Computed values

Task: estimate the scalar-relativistic r2SCAN result for an isolated pair of neutral P and Ti atoms (lowest electronic state found, positive if the Ti end is positive).
Answer: dipole moment at R = 1.6 Å 2.67 D, dipole moment at R = 1.8 Å 4.08 D and dipole moment at R = 2 Å 5.25 D

Q: What does ωB97M-V//ωB97X-D3(BJ) give for the product complex of the gas-phase reaction Hf(N(CH3)2)3Cp + SiH3OH → Hf(N(CH3)2)2(OSiH3)Cp + HN(CH3)2 (singlet; second reactant: a molecular model of a lone silanol, in its smallest model; surface modeled: silica) (remark: not checked against measurements)?
A: The H(298 K) − ΣH(free reactants, 298 K) is -141.1 kJ/mol.

Task: estimate the rev-vdW-DF2 result for the reaction cyclo[CCCHCHCH]* → CHCHCHCC* on Al-terminated RuAl(100) precovered with 5.6 Cl per nm² (A = 1.07 nm²) (remark: this method missed its lab check on clean surfaces' barriers; the surface itself rearranges; the search may have missed a lower arrangement of the layer).
Answer: reverse activation barrier from the adsorbed product 0.88 eV

Task: estimate the RPBE result for LiNbO3 (lithium niobate) (space group R3c) (LiNbO3-type, (0001)[2-1-10] shear, other stress components relaxed).
Answer: τ_true at shear strain γ = 1.4% 0.37 GPa, τ_true at shear strain γ = 3.5% 1.00 GPa, τ_true at shear strain γ = 7% 2.16 GPa, τ_true at shear strain γ = 8.8% 2.56 GPa, τ_true at shear strain γ = 10.5% 2.68 GPa and τ_true at shear strain γ = 11.4% 2.62 GPa